Simulation summary

Crystal; Space group; System; Functional; Result
chalcopyrite BeGeAs₂ (101); -; top layer a half layer of As, then Be; r2SCAN; "mean surface energy 1.07 J/m²; empty surface states below conduction bottom 0.67 eV; mean tensile surface stress averaged over directions 2.5 N/m"
ErCuSn; P63/mmc; (11-21) surface, ending in Er over CuSn and, on the other side, ending in CuSn over Er; r2SCAN; "mean surface energy 1.41 J/m²; mean tensile surface stress averaged over directions 1.1 N/m"
Mn₃SnN antiperovskite (100); -; top layer Mn₂N, then MnSn and, on the other side, top layer MnSn, then Mn₂N; r2SCAN; "mean surface energy 1.00 J/m²; mean tensile surface stress averaged over directions 2.0 N/m"
L21 Ni₂ZrIn (111); -; top layer Zr, then Ni and, on the other side, top layer Ni, then In; r2SCAN; "mean surface energy 1.92 J/m²; mean tensile surface stress averaged over directions 2.2 N/m"
Yb₃AuIn₃Ge₂ (112̄0); P6̄2m, No. 189; top layer 2 In, then AuGe₂ and, on the other side, top layer In, then 2 Yb; r2SCAN; "mean surface energy 0.93 J/m²; mean tensile surface stress averaged over directions 0.8 N/m"
CuAuGa2O4; P-6m2; (10-10) surface, ending in AuO2 over 2 Ga and, on the other side, ending in CuO2 over 2 Ga; r2SCAN; "mean surface energy 0.89 J/m²; filled surface states above valence top 0.19 eV; mean tensile surface stress averaged over directions 2.0 N/m"
Ti₃NbAl₂C₂ (101̄0); P3m1, No. 156; top layer Al (out of Ti₂Al), then TiNb (out of TiNbAl) and 2 C and, on the other side, top layer Al (out of TiNbAl), then 2 Ti (out of Ti₂Al) and 2 C; r2SCAN; "mean surface energy 2.11 J/m²; mean tensile surface stress averaged over directions 1.3 N/m"
Cu2InBSe4; I-4; (110) surface, ending in Se over CuB and, on the other side, ending in Se over CuIn; r2SCAN; "mean surface energy 0.35 J/m²; mean tensile surface stress averaged over directions 0.6 N/m"
Ca3Zn2Al4; C2/m; (100) surface, ending in Ca over Al and, on the other side, ending in Zn over Al; r2SCAN; "mean surface energy 0.89 J/m²; mean tensile surface stress averaged over directions 0.3 N/m"
half-Heusler ScPtSb (311); -; top layer a half layer of Sc, then Pt and, on the other side, top layer a half layer of Sc, then Sb; r2SCAN; "mean surface energy 1.53 J/m²; empty surface states below conduction bottom 0.64 eV; mean tensile surface stress averaged over directions 0.4 N/m"
YIrIn₅ (001); P4/mmm, No. 123; top layer 2 In, then Ir and, on the other side, top layer YIn, then 2 In; r2SCAN; "mean surface energy 0.95 J/m²; mean tensile surface stress averaged over directions 1.4 N/m"
LaRu₂Al₂B (100); P4/mmm, No. 123; top layer LaRuB, then RuAl₂ and, on the other side, top layer RuAl₂, then LaRuB; r2SCAN; "mean surface energy 2.02 J/m²; mean tensile surface stress averaged over directions 2.2 N/m"